First-principles data

With hybrid DFT (HSE06), we obtain for AgPd₂Sb (space group Fm3̄m) an electronic density of states near the Fermi level (within about 0.2 eV) of 0.391 states/eV per atom and a Fermi-surface average of vF of 8.161 10⁵ m/s.
Calculations on a neutral vacant Li site (VLi) (next to 4 Li and 4 Tl) in TlLi₃ (space group Fm3̄m) (in the lithium-rich limit, using a cell of 32 atoms) with SevenNet-0 (machine-learned potential) yield a formation energy E_f of 0.74 eV.
Calculations on Ti₃ZrGe₂ (100) (space group I4mm) (5.6-Å-thick slab) with r2SCAN+SOC yield an electronic density of states near the Fermi level (within about 0.2 eV) of 1.357 states/eV per atom.
With hybrid DFT (HSE06), we obtain for the (11-20) surface of Pt2AgB (space group R3m) (7.6 Å film) a work function of 4.99 eV.